Compound; Space group; System; Theory; Remark; Result
Ti2Ag; I4/mmm; -; r2SCAN+SOC; -; calculated E_gap 0.0 eV
Mn2CuGa; P4/mmm; -; WC; -; magnetic moment 1.3 μB/atom
V4Co; Fmmm; at 12 GPa; MACE-MPA-0 (machine-learned potential); -; bulk elastic modulus 245 GPa
In5AlAs4Sb2; Pmm2; +5.4% shear strain between [010] and [100]; M11; -; calculated E_g (direct) 4.329 eV
CdIn4P4Se; R3m; -; DFT (PBEsol); -; V/N 26 Å³ per atom
InGeSb; P6_3mc; -; TM; -; density of states N(E) averaged over approximately E_F ± 0.2 eV 0.391 states/eV per atom
IrRh3; Pm-3m; -; SOGGA; -; bulk elastic modulus 333 GPa
Mn3Sn; P6_3/mmc; at 4 GPa; DFT (PBEsol); -; calculated E_gap 0.0 eV
ZnHg4Se2Te3; I-4m2; on the lattice of CdHg4Se2Te3; DFT (PBEsol); -; "shear modulus (VRH average) 16.03 GPa; Young's modulus (Voigt–Reuss–Hill average) 42.19 GPa; C11 64.50 GPa; C12 18.73 GPa; C13 31.83 GPa; C33 50.01 GPa"
ZrTi3S8; R-3m; -; rVV10; -; "C44 2.34 GPa; VRH Poisson's ratio 0.315"
Na2IrF6; P-31m; at 10 GPa; HISS; -; magnetic moment 0.1 μB/atom
GaBN2; P-4m2; +2% uniaxial strain along [110]; DFT-LDA; doubtful: the result may have an error that comes from the set-up or the analysis; orientationally averaged effective hole mass (harmonic average) 0.552 mₑ
K2CaPbI6; Fm-3m; on the lattice of K2CaPbBr6; HSE06 hybrid DFT; -; "calculated E_g (direct) 3.820 eV; orientationally averaged effective hole mass (harmonic average) 0.902 mₑ; median of the optical transition energies 7.018 eV"
brownmillerite Sr2In2O5; Ima2; -; DFT (PBEsol); doubtful; orientationally averaged effective hole mass (harmonic average) 0.731 mₑ
C4H8N3O4As; P1; at 0.5 GPa; r2SCAN+D3(BJ); doubtful; CBM effective mass 4.56 mₑ
TaNb3S5Te3; P3m1; -; r2SCAN+D3(BJ); -; formation energy from the elements -1.0 eV/atom